Within r²SCAN, an O atom (bonded to 2 In and 1 Zn; 3.18 Å from the defect) at an O vacancy (charge 0; the missing O was bonded to 1 In and 2 Zn; nearest metals Zn at 1.4 Å, In at 1.7 Å, Zn at 1.8 Å, In at 3.2 Å and Zn at 3.5 Å) in a-InGaZnO₄ obtained at a quenching rate of 270 K ps⁻¹ (remark: such values missed their lab check; a learned potential made the glass; the structure isn't a minimum in HSE06) is found to have a quadrupole coupling C_Q of ¹⁷O of 4.95 MHz and a field-gradient asymmetry η of 0.50.